DFT results

r2SCAN+rVV10 predicts that monoclinic K₆LaSb₃ (space group C2/m) has a cell volume per atom of 40.9 Å³ per atom.

DFT-PBE gives orthorhombic ScTi₂B₂O (space group Cmmm) a net magnetization of 0.00 μB per atom.

GW (G0W0@r2SCAN) predicts that orthorhombic NaLi₅O₃ (space group Amm2) (start: r²SCAN) has a computed band-gap energy of 7.04 eV.

r2SCAN+U gives triclinic VSiO₃(PO₄) (space group P1) a net magnetization of 0.00 μB per atom.

DFT (r2SCAN) predicts that defect chalcopyrite HgIn2Te4 (space group I-4) (temperature: 300, carriers: electrons, doping: 19) has an ion-clamped dielectric constant passed to AMSET of 9.5, a static dielectric constant used in AMSET of 13.9, an effective PO phonon energy ħω_PO of 14 meV and a longitudinal modulus CL as entered in AMSET of 44 GPa.

r2SCAN+rVV10 predicts that Cs2ZrAs2 (space group Ibam) has a cell volume per atom of 39.6 Å³ per atom.

r2SCAN+U gives monoclinic Na₂NiIO₆ (space group C2) (remark: the magnetic order is undecided) a net magnetization of 0.10 μB per atom.

DFT (r2SCAN) predicts that Cs2CuBeF6 (space group P21/m) (remark: the magnetic order is undecided) has a net magnetization of 0.10 μB per atom.

DFT-PBE gives NaBF4 (space group I-42m) a volumetric mass density of 2.40 g cm⁻³, a formation energy with respect to competing phases of 7 meV atom⁻¹ and an E_coh of 4.94 eV/atom. In the lab, NaBF4 (ferruccite, Cmcm) shows a density of 2.5 g/cm³.

DFT (r2SCAN) predicts that Na2Ag2O3 (space group Pmma) has a cell volume per atom of 15.1 Å³ per atom.

r2SCAN+U gives cubic RbMnF₆ (space group Fm3̄m) a maximum on-site magnetic moment of 1.81 μ_B, a saturation magnetisation μ_0M_s of 0.12 T and an E(lowest non-FM order) − E(FM) of 0.0 meV per magnetic atom.

r2SCAN+rVV10 predicts that hexagonal Li₄NbS₂Cl₃ (space group P6₃/mmc) has a volumetric mass density of 3.07 g cm⁻³, a formation energy with respect to competing phases of 17 meV atom⁻¹ and an E_coh of 4.20 eV/atom.

an optimally tuned hybrid (PBE-based, with a spin-orbit correction) gives tetragonal Ba₃In₂O₅Cl₂ (space group I4/mmm) a computed Eg,dir − Eg,fund (OT hybrid functional) of 0.90 eV.

optB86b-vdW predicts that hexagonal KBaSb (space group P6₃/mmc) has a ΔEf of -0.89 eV/atom.

r2SCAN+rVV10 predicts that rhombohedral RaNiI₆ (space group R3̄m) has a cell volume per atom of 36.6 Å³ per atom.

DFT (r2SCAN) gives monoclinic NaNi₂TeO₆ (space group C2) a net magnetization of 0.00 μB per atom.